When a (110) slab of tetragonal FeNi₂ (space group I4/mmm, No. 139) (7.0 Å thick film) is calculated with WC, the net spin moment is 1.36 μ_B/atom.

When B substituting for Ge (site 2 of 2) in Ag4CdGe2S7 (space group Cc) (1 in 4) is calculated with HSE06 hybrid DFT, the theoretical largest spacing between adjacent energy levels near the Fermi level is 1.993 eV and the theoretical ε(lowest unoccupied) − ε(highest occupied) is 0.000 eV.

We ran HSE06 hybrid DFT on neutral Cu on the Co site (CuCo) in monoclinic CoCuAl (space group P2₁/m, No. 11) (24-atom host supercell, chemical potentials taken from the elemental phases) (remark: doubtful: it includes the strain energy of another functional's geometry) and found that its formation energy E_f is 0.46 eV.

We ran r2SCAN meta-GGA on tetragonal ordered BaW₀.₅Mo₀.₅O₄ (space group I4̄, No. 82) and found that its theoretical largest spacing between adjacent energy levels near the Fermi level is 4.618 eV and its theoretical ε(lowest unoccupied) − ε(highest occupied) is 4.618 eV.